According to WC, TaNb4VN6 [P4/mmm] (at 2.5 GPa) has a magnetic moment per atom of 0.08 μ_B/atom.

According to r2SCAN meta-GGA, K2MnC2O6 [Fdd2] has a magnetic moment per atom of 0.00 μ_B/atom.